Formula & Space group & System & Functional & Remark & Result \\
\hline
SrIn2O4 & Pnma & (010) surface & HSE06, as a correction to r²SCAN & - & ionization energy (HSE06) 6.20 eV; EA (HSE06) 2.69 eV \\
CrBiO3 & Pnma, no. 62 & (100) surface & HSE06, as a correction to r²SCAN+rVV10 & about 0.7 eV less on a face of like energy & ionization energy (HSE06) 5.78 eV; depth of the HSE06 conduction band edge below the vacuum level at the most stable surface 2.48 eV \\
InCu2BSe4 & I-4, no. 82 & (101) surface & HSE06, as a correction to r²SCAN+rVV10 & - & ionization energy (HSE06) 5.71 eV; depth of the HSE06 conduction band edge below the vacuum level at the most stable surface 3.78 eV \\
MnCr2S4 & C2/m & (20-1) surface & HSE06, as a correction to r²SCAN+rVV10 & - & ionization energy (HSE06) 5.88 eV; depth of the HSE06 conduction band edge below the vacuum level at the most stable surface 4.03 eV \\
two-layer pseudowollastonite (CaSiO3) & - & (100) surface, against: GaN & HSE06, as a correction to r²SCAN & - & ionization energy (HSE06) 7.07 eV; EA (HSE06) 0.53 eV \\
V4O5F7 & P1, no. 1 & (111) surface & HSE06, as a correction to r²SCAN+rVV10 & a learned potential puts a cut that couldn't be used 0.05 J/m² lower & ionization energy (HSE06) 8.09 eV; depth of the HSE06 conduction band edge below the vacuum level at the most stable surface 6.04 eV \\
chalcopyrite AlAgSe2 & I-42d, no. 122 & (101) surface & HSE06, as a correction to r²SCAN+rVV10 & - & ionization energy (HSE06) 6.29 eV; depth of the HSE06 conduction band edge below the vacuum level at the most stable surface 3.95 eV \\
HoCrO3 & Pnma & (121) surface & HSE06, as a correction to r²SCAN+rVV10 & about 0.3 eV less on a face of like energy; 4f levels left out & ionization energy (HSE06) 6.78 eV; EA (HSE06) 2.34 eV \\
VCu2RbS4 & Ama2, no. 40 & (010) surface & HSE06, as a correction to r²SCAN+rVV10 & - & ionization energy (HSE06) 4.83 eV; depth of the HSE06 conduction band edge below the vacuum level at the most stable surface 2.71 eV \\
InCrB2O6 & R-3, no. 148 & (10-14) surface & HSE06, as a correction to r²SCAN+U+rVV10 & - & ionization energy (HSE06) 8.01 eV; depth of the HSE06 conduction band edge below the vacuum level at the most stable surface 2.96 eV \\
AlMgSiN3 & P21, no. 4 & (001) surface & HSE06, as a correction to r²SCAN+rVV10 & about 0.5 eV more on a face of like energy & ionization energy (HSE06) 5.56 eV; depth of the HSE06 conduction band edge below the vacuum level at the most stable surface -0.23 eV \\
AlCuSeS & I212121, no. 24 & (101) surface & HSE06, as a correction to r²SCAN+rVV10 & from the mean of two faces 0.4 eV apart & ionization energy (HSE06) 6.19 eV; depth of the HSE06 conduction band edge below the vacuum level at the most stable surface 3.43 eV \\
BeZn3S4 & I-42m, no. 121 & (110) surface & HSE06, as a correction to r²SCAN+rVV10 & - & ionization energy (HSE06) 6.84 eV; depth of the HSE06 conduction band edge below the vacuum level at the most stable surface 2.78 eV \\
Ruddlesden-Popper TiSr2O4 & I4/mmm, no. 139 & (001) surface & HSE06, as a correction to r²SCAN & - & ionization energy (HSE06) 4.74 eV; EA (HSE06) 1.22 eV \\
Al2TeO6 & P42/mnm, no. 136 & (110) surface & HSE06, as a correction to r²SCAN+U+rVV10 & - & ionization energy (HSE06) 9.37 eV; EA (HSE06) 5.08 eV \\
cubic BAs & F-43m & (110) surface & HSE06, as a correction to r²SCAN+rVV10 & - & ionization energy (HSE06) 5.44 eV; EA (HSE06) 3.61 eV \\
Ni3Ta2Se8 & Pbam, no. 55 & (110) surface & HSE06, as a correction to r²SCAN+rVV10 & - & ionization energy (HSE06) 5.53 eV; EA (HSE06) 4.78 eV \\
MgSrBaTeO6 & F-43m, no. 216 & (100) surface & HSE06, as a correction to r²SCAN & from the mean of two faces 1.7 eV apart; about 0.9 eV less on a face of like energy & ionization energy (HSE06) 6.04 eV; EA (HSE06) 1.70 eV \\
Ag2Al2Te3Se & C2 & (11-1) surface & HSE06, as a correction to r²SCAN+rVV10 & - & ionization energy (HSE06) 5.76 eV; depth of the HSE06 conduction band edge below the vacuum level at the most stable surface 3.57 eV \\
Cd4TeSe3 & Pmm2, no. 25 & (010) surface & HSE06, as a correction to r²SCAN+rVV10 & - & ionization energy (HSE06) 5.86 eV; depth of the HSE06 conduction band edge below the vacuum level at the most stable surface 4.51 eV \\
Ti3CaSr2O9 & P4/mmm, no. 123 & (110) surface, atoms: as cut, against: GaAs & HSE06, as a correction to r²SCAN+rVV10 & - & ionization energy (HSE06) 8.92 eV; EA (HSE06) 5.55 eV \\
TaKOCl4 & C2, no. 5 & (001) surface & HSE06, as a correction to r²SCAN+rVV10 & - & ionization energy (HSE06) 6.36 eV; EA (HSE06) 2.10 eV \\
Ga4Sr3O9 & P-1, no. 2 & (100) surface & HSE06, as a correction to r²SCAN+rVV10 & - & ionization energy (HSE06) 6.30 eV; depth of the HSE06 conduction band edge below the vacuum level at the most stable surface 1.56 eV \\
GaMnCuS3 & Cm, no. 8 & (010) surface & HSE06, as a correction to r²SCAN+rVV10 & - & ionization energy (HSE06) 5.85 eV; EA (HSE06) 3.76 eV \\
Ag2SiSe2S & Cmc21, no. 36 & (100) surface & HSE06, as a correction to r²SCAN+rVV10 & - & ionization energy (HSE06) 5.83 eV; EA (HSE06) 4.11 eV \\
PdSeO4 & C2/c, no. 15 & (110) surface & HSE06, as a correction to r²SCAN+rVV10 & - & ionization energy (HSE06) 7.81 eV; EA (HSE06) 4.66 eV \\
Ti3Mn2O8 & C2/m, no. 12 & (100) surface & HSE06, as a correction to r²SCAN+U+rVV10 & about 1.2 eV more on a face of like energy & ionization energy (HSE06) 5.53 eV; depth of the HSE06 conduction band edge below the vacuum level at the most stable surface 2.46 eV \\
LiLuS2 & R-3m & (0001) surface, against: Si & HSE06, as a correction to r²SCAN+rVV10 & - & ionization energy (HSE06) 4.98 eV; EA (HSE06) 2.06 eV \\
In2Ca5Sb6 & Pbam, no. 55 & (010) surface, against: water & HSE06, as a correction to r²SCAN+rVV10 & - & ionization energy (HSE06) 3.15 eV; EA (HSE06) 2.57 eV \\
Cd4OS3 & Pmn21, no. 31 & (010) surface & HSE06, as a correction to r²SCAN+rVV10 & - & ionization energy (HSE06) 6.86 eV; EA (HSE06) 5.06 eV \\
Ag(NO3)2 & C2/c & (010) surface & HSE06, as a correction to r²SCAN+rVV10 & about 0.3 eV more on a face of like energy; a learned potential puts a cut that couldn't be used 0.08 J/m² lower & ionization energy (HSE06) 7.72 eV; depth of the HSE06 conduction band edge below the vacuum level at the most stable surface 6.18 eV \\
CuHg2AlSe4 & I-42m & (102) surface, against: water & HSE06, as a correction to r²SCAN+rVV10 & - & ionization energy (HSE06) 5.77 eV; EA (HSE06) 4.90 eV \\